DFT results

monoclinic HfO2 (P21/c), F on O's site next to Ti on Hf's site, charge 0, spin 1/2, on the O site with 3 Hf at a mean 2.08 Å, about C1 symmetry by PBEsol on HSE06 geometries → spin population summed over all F atoms 0.02 electrons, spin population summed over all Hf atoms 0.04 electrons, spin population summed over all O atoms 0.08 electrons, spin population summed over all Ti atoms 0.85 electrons